First-principles data

Y₃Rh₄Ge₄ (Immm, #71) | r²SCAN | electronic density of states at the Fermi level N(E_F): 0.48 per eV per atom
Nb₄B₃C₂ (Cmcm, #63) | r²SCAN | electronic density of states at the Fermi level N(E_F): 0.18 per eV per atom
Ba₂AuHfSe₅ (Cmc2₁, #36) | r²SCAN+rVV10 | electronic density of states at the Fermi level N(E_F): 0.18 per eV per atom
TlAgO₂ (R-3m, #166) | r²SCAN | electronic density of states at the Fermi level N(E_F): 0.13 per eV per atom
Mg₃Pd₂Sn (Cmmm, #65) | r²SCAN | electronic density of states at the Fermi level N(E_F): 0.24 per eV per atom
Ti₅ZnGa₃ (P6₃/mcm, #193) | r²SCAN | electronic density of states at the Fermi level N(E_F): 0.66 per eV per atom
NiSe₂Br (C2/m, #12) | r²SCAN+rVV10 | electronic density of states at the Fermi level N(E_F): 0.41 per eV per atom
Ni₁₂IrCu₃ (P4/mmm, #123) | r²SCAN | electronic density of states at the Fermi level N(E_F): 0.79 per eV per atom
Sc₅Te (Cm, #8) | r²SCAN | electronic density of states at the Fermi level N(E_F): 0.71 per eV per atom
Rb₂LaF₆ (P-62m, #189) | r²SCAN | electronic density of states at the Fermi level N(E_F): 1.03 per eV per atom
Zr2FeIr9 (P4/mmm) | r²SCAN | electronic density of states at the Fermi level N(E_F): 0.68 per eV per atom
Ir₂HfAl (P4/mmm, #123) | r²SCAN | electronic density of states at the Fermi level N(E_F): 0.24 per eV per atom
La₈As₄PS₃ (R-3m, #166) | r²SCAN+rVV10 | electronic density of states at the Fermi level N(E_F): 0.34 per eV per atom
LaAg₅ (P6/mmm, #191) | r²SCAN | electronic density of states at the Fermi level N(E_F): 0.45 per eV per atom
CaAgGa₂ (Pnma, #62) | r²SCAN | electronic density of states at the Fermi level N(E_F): 0.34 per eV per atom
Sc2Mn5AlB2 (P4/mbm) | r²SCAN | electronic density of states at the Fermi level N(E_F): 0.55 per eV per atom